Computed values

With r2SCAN, we obtain for VCa₂O₄ (Pbam) (spins alternating (010) planes) a maximum atom-resolved spin moment of 1.008 μ_B and a relative energy vs. FM start of -0.12 meV per V atom.
Calculations on SnAgPd₂ (P4/mmm) with HSE06 yield a ΔEf of -0.5 eV per atom.
With PET-MAD-S 1.6 (machine-learned potential), we obtain for Ta6ZrRu (I4/mmm) a ΔEf of -0.1 eV per atom.
With PBEsol, we obtain for Al₂MgSiO₆ (R-3) a Debye characteristic temperature from elastic data of 956.5 K.
With PBEsol, we obtain for In₂Sc₆N (Fm-3m) (+3% biaxial strain in the (111) plane) a volume of 21 Å3/atom.
With PET-OMat-S (machine-learned potential), we obtain for Nb2WRu4Co (C2/m) an incompressibility of 248 GPa.
With PBEsol, we obtain for Sc4InGaC2 (R-3m) (remark: without LO-TO splitting) a maximum zone-center phonon frequency (no LO-TO splitting) of 530 1/cm.
With EAM (force field), we obtain for Ni₃Fe₇ (C2/m) (+2% uniaxial strain along [001]) an energy relative to the unstrained structure of 1.547 meV/atom and a uniaxial stress (+ tensile, − compressive) of 1.202 GPa.